First-principles data

With PBEsol+D3(BJ), we obtain for neutral Zn<sub>Hg</sub> in CdHg<sub>2</sub>ZnTe<sub>4</sub> (space group P-42m, No. 111) (pure-element reservoirs, 32-atom supercell) (remark: doubtful: it includes the strain energy of another functional's geometry) an energy of formation of -0.1 eV.
With AM05, we obtain for neutral V<sub>Zr</sub> (site 2 of 2) in Zr<sub>4</sub>C<sub>2</sub>SbS (space group P-6m2, No. 187) (supercell of 32 atoms) a DOS within ~0.4 eV of E<sub>F</sub> of 0.380 states/eV per atom.
With r²SCAN, we obtain for the (010) face of Fe<sub>4</sub>Co (space group Fmmm, No. 69) (thickness t = 7.9 Å) a magnetic moment per atom of 2.6 Bohr magnetons per atom.
Calculations on the (010) face of NiV<sub>2</sub>S<sub>4</sub> (space group C2/m, No. 12) (thickness t = 7.9 Å) with PBEsol yield a theoretical bandgap of 0.0 eV.